Calculated properties

Q: What does PBEsol on HSE06 geometries give for a Ga dangling bond (backed by three N) (charge +1; 0.7 Å into the Al0.25Ga0.75N from the interface at the metal face (0001) of Al0.25Ga0.75N; nearest its centre are Ga at 0.0 Å, N at 1.9 Å and N at 1.9 Å) in a stack of Al0.25Ga0.75N with SiO2 films on its polar faces (remark: atoms' shifts narrowly missed their lab check; one small model of the interface)?
A: The initial-state Ga 2p binding energy shift due to the defect, for a single atom 3.1 Å from the defect centre is 0.48 eV, the initial-state Al 2p binding energy shift due to the defect, for a single atom 3.2 Å from the defect centre is 0.26 eV, the initial-state Ga 2p BE shift due to the defect for the atom with the 3rd highest of 3 distinct values 3.2 Å from its center is 0.38 eV, the initial-state ΔBE(Ga 2p) due to the defect (single atom, 2nd highest ΔBE of 3 site types 3.2 Å from defect center) is 0.44 eV, the initial-state ΔBE(Ga 2p) due to the defect (single atom, highest ΔBE of 3 site types 3.2 Å from defect center) is 0.63 eV and the initial-state N 1s binding energy shift due to the defect, for a single atom 3.2 Å from the defect centre is 0.44 eV.

Task: estimate the PBEsol on HSE06 geometries result for interstitial H (charge -1; 2.9 Å into the GaN from the interface at the Ga face (0001) of GaN; nearest its centre are H at 0.0 Å, Ga at 1.8 Å and Ga at 1.8 Å) in a stack of coherent epitaxial film of Al0.25Ga0.75N on the (0001) surface of GaN (remark: atoms' shifts narrowly missed their lab check; one small model of the interface; the alloy is an ordered stand-in).
Answer: average initial-state Ga 2p BE shift due to the defect for 3 atoms 1.8 Å from its center -0.65 eV, average initial-state N 1s BE shift due to the defect for 3 atoms 2.3 Å from its center -0.49 eV, average initial-state N 1s BE shift due to the defect for 3 atoms 2.4 Å from its center -0.72 eV, average initial-state Ga 2p BE shift due to the defect for 3 atoms 2.6 Å from its center -0.32 eV and average initial-state Ga 2p BE shift due to the defect for 4 atoms 3.8 Å from its center -0.41 eV

Task: estimate the PBEsol on HSE06 geometries result for interstitial H (charge -1; 0.9 Å into the amorphous Si3N4 from the interface at the metal face (0001) of Al0.25Ga0.75N; nearest its centre are H at 0.0 Å, Ga at 1.5 Å and H at 2.0 Å) in a stack of Al0.25Ga0.75N with Si3N4 films on its polar faces (remark: atoms' shifts narrowly missed their lab check; one small model of the interface; a bond of the stack has broken).
Answer: initial-state Ga 2p binding energy shift due to the defect, for a single atom 1.5 Å from the defect centre -0.66 eV, initial-state Si 2p binding energy shift due to the defect, for a single atom 2.7 Å from the defect centre -1.91 eV, initial-state N 1s binding energy shift due to the defect, for a single atom 2.7 Å from the defect centre -0.63 eV, initial-state N 1s binding energy shift due to the defect, for a single atom 2.8 Å from the defect centre -0.35 eV, average initial-state N 1s BE shift due to the defect for 2 atoms 2.9 Å from its center -0.40 eV and initial-state Si 2p binding energy shift due to the defect, for a single atom 3.0 Å from the defect centre -0.25 eV